Ga2AlN2As (P3m1) by HSE06 => average volume per atom 14 Å³ per atom